First-principles data

crystal, system, theory, remark, result
SiO2/Si(110) interface with a nearby oxygen vacancy, "distance to interface 1 = 2.4 Å, in a-SiO2, Si coordination number 2", HSE06, one site in one model; one charge is only metastable; this method missed its lab check, "E(+1/0) − E_V, with E_V of Si -2.28 eV; distance of the (+1/0) trap level below E_C of Si 3.41 eV; thermodynamic transition level ε(+1/0) relative to the valence band maximum of amorphous SiO2 1.26 eV; thermodynamic transition level (+1/0), energy below the conduction band minimum of amorphous SiO2 6.22 eV"
substitutional N on the Si site with added H near the Si2N2O/Si(001) interface, 3.9 Å on the silicon side of interface no. 1, HSE06, one site in one model; includes a wider rearrangement of the stack; an unsure charge correction; this method missed its lab check, "E(+1/0) − E_V, with E_V of Si 0.96 eV"
Ge on Si's site near the interface of HfO2/SiO2 on Si(001), "0.7 Å into the amorphous SiO2 from interface 2, the first interface of SiO2 with HfO2, at a site bonded to 4 O", TASK, one site in one model; one charge is only metastable; includes a wider rearrangement of the stack; not converged with the cell's size; the same calculation in HSE06 missed its lab check, "E(0/-2) − E_V, with E_V of Si -0.05 eV; E(-1/-2) − E_V, with E_V of Si -0.58 eV"
O vacancy near the interface of ZrO2/SiO2 on Si(001), "within amorphous SiO2, 1.7 Å from interface 3 (second SiO2/ZrO2 boundary), 2 Si neighbours at the site", HISS, one site in one model; a metastable level in HSE06; includes a wider rearrangement of the stack; not converged with the cell's size; the same calculation in HSE06 missed its lab check, "E(+2/+1) − E_V, with E_V of Si 1.36 eV"
Hf-for-Si substitution near the HfO2/Si(001) interface, "0.4 Angstrom into the amorphous HfO2 layer from interface 2, the lower Si(001) surface facing HfO2, site bonded to 2 O + 2 Si", TASK, one site in one model; includes a wider rearrangement of the stack; the same calculation in HSE06 missed its lab check, "E(+1/0) − E_V, with E_V of Si 0.15 eV"
regular Si-Si bond with added H and Cl near the interface of Si4O5N2 on Si(001), 1.0 Å on the silicon side of interface no. 1, HISS, one site in one model; one charge is only metastable; the defect moves or rebonds away from this site; its rebonding leaves an atom further out short of a bond; the same calculation in HSE06 missed its lab check, "E(0/-1) − E_V, with E_V of Si 2.42 eV"
O interstitial near the interfaces of a Hf0.5Zr0.5O2/SiO2/Si(001) gate stack, "1.5 Å into the amorphous SiO2 from interface 3, the second interface of SiO2 with Hf0.5Zr0.5O2, bonded to 1 O + 1 Si at charge 0, bonded to 2 Si at charge -2", HSE06, one site in one model; one charge is only metastable; not converged with the cell's size; this method missed its lab check, "E(0/-1) − E_V, with E_V of Si -0.24 eV; distance of the (0/-1) trap level below E_C of Si 1.37 eV; thermodynamic transition level ε(0/-1) relative to the valence band maximum of amorphous Hf0.5Zr0.5O2 3.04 eV; thermodynamic transition level (0/-1), energy below the conduction band minimum of amorphous Hf0.5Zr0.5O2 2.26 eV; thermodynamic transition level ε(0/-1) relative to the valence band maximum of amorphous SiO2 3.59 eV; thermodynamic transition level (0/-1), energy below the conduction band minimum of amorphous SiO2 3.88 eV"
Si3N4/Si(001) interface with a nearby nitrogen vacancy, at a depth of 2.1 Å in amorphous Si3N4 from interface 1, TASK, one site in one model; one charge is only metastable; the same calculation in HSE06 missed its lab check, "E(0/-1) − E_V, with E_V of Si 1.18 eV"